At the DFT-LDA level, LuNi<sub>3</sub>Si<sub>2</sub> (P6/mmm) (biaxial ε<sub>∥</sub> = +1.5%, (0001) plane) shows a density of states within about 0.2 eV of the Fermi energy of 0.642 states/eV per atom.

According to MGGAC, CoCrF<sub>6</sub> (R-3) has a density of states within about 0.2 eV of the Fermi energy of 0.644 states/eV per atom, a spin polarization around the Fermi energy of -100 % and a maximum atom-resolved spin moment of 3.209 μB.